First-principles data

At the r²SCAN level, the titanium-vacancy pair (Ti_Si–V_N) in β-Si3N4 (#176) (charge +3, on the N site with 3 Si at 1.73 Å) (remark: such values missed their lab check; the frozen core may make Si's shifts 10 to 20% too large) shows an initial-state EB(defective) − EB(pristine) for Si 2p, averaged over 2 atoms 2.9 Å from the defect center of 1.23 eV, an initial-state EB(defective) − EB(pristine) for Si 2p, averaged over 2 atoms 3.3 Å from the defect center of 1.42 eV and an initial-state EB(defective) − EB(pristine) for Si 2p, averaged over 2 atoms 3.5 Å from the defect center of 2.16 eV.